{"formula": "bilayer of α-In2Se3-type In2S3 (fourfold side up) on α-In2Se3-type In2S3 (fourfold side down) midway between AbBcA BaCcB and AbBcA CbAaC stacking", "case": "under a normal load of 1 GPa, stacking sequence read from the bottom, uppercase = anion", "xc": "HSE06-D3(BJ) on r2SCAN+rVV10 geometries", "remark": "not checked against measurements; a layer's own planes slip at some shifts, so it may keep its form only by symmetry; sensitive to the layer spacing, which this method didn't relax", "energy (enthalpy) relative to AbBcA BaCcB stacking [meV per unit cell]": 42.16}